Simulation summary

HfMnZn2 (P63/mmc) was studied in r2SCAN, where its formation enthalpy equals -0.23 eV per atom.
CuO5Y3 (P21/m) (non-spin-polarized) was studied in r2SCAN, where its mass per unit volume equals 5.33 g/cm3 and its cohesive energy per atom equals 6.63 eV per atom.
Within HSE06+D3, Cu2O6SeSi (P21/c) is found to have a mean atomic volume of 12.1 Å^3/atom.
Within r2SCAN+U, Cs3Cu5F24Mg3 (Cm) is found to have a mean atomic volume of 14.9 Å^3/atom.
BaTi(BO3)2 (P-31c) was studied in r2SCAN+rVV10, where its shear modulus μ equals 30 GPa and its E equals 82 GPa.
Within PBEsol+DMFT at 600 K, ScTi2N2 (Immm) is found to have a DMFT magnetic-ion character of the band-edge states (lesser of the two edge values, 0 if there is no gap or a broad band defines it) of 0.00 %.
Within G0W0@r2SCAN, Br6Cl3Cs3Sb2 (P-3m1) is found to have a computed direct–fundamental quasiparticle gap difference (G₀W₀, electron–hole interaction neglected) of 0.00 eV.
Within r2SCAN, GaO8V4 (C2) is found to have a max. atomic moment of 1.91 μB, a magnetization of 0.00 T and an energy change from FM to the most stable non-FM ordering of -35.7 meV per magnetic atom.
LiBa2Al(BF4)2F6 (R3) was studied in r2SCAN, where its formation enthalpy equals -3.66 eV per atom.
A (011) slab of As2TiV (P21/m) was studied in PBEsol, where its electron work function equals 4.65 eV.
ZrMoO5 (P21/c) was studied in r2SCAN, where its computed energy gap equals 3.23 eV.
B4CrTi (R-3m) was studied in r2SCAN, where its net magnetic moment μ equals 0.00 Bohr magnetons per atom.